Computed values

| Compound | Space group | Method | Result |
|---|---|---|---|
| tetragonal ordered Ba0.6Ca0.4O | P4 | r2SCAN | volume per atom 19.1 Å³ per atom |
| monoclinic Fe5O8 | C2/m | r²SCAN+U | magnetization M 0.31 μB per atom |